Compound	Space group	System	Functional	Remark	net magnetic moment μ [μ_B/atom]
ScFeGe	I4/mmm	spins ferromagnetic	DFT-LDA	-	0.00
orthorhombic MgSc5Mn3Ni3	Imm2	-	r²SCAN	-	0.90
orthorhombic Ti2CrPt	Ama2	-	r²SCAN	not the ground state; doubtful	0.32
tetragonal Co8Ru	I4/mmm	-	r2SCAN+rVV10	-	1.83
orthorhombic CuCo5	Cmmm	(100)-plane biaxial strain: +2.25%, cell clamped out of plane	HSE	-	1.62
orthorhombic FePdNi	Amm2	-	DFT-LDA	-	1.27
hexagonal CaCo3CuB	P6/mmm	(0001) biaxial strain, ε = +0.75%	r²SCAN	-	0.47
tetragonal Co2Ni2GeSi	P4mm	-	GGA-PBEsol	-	0.13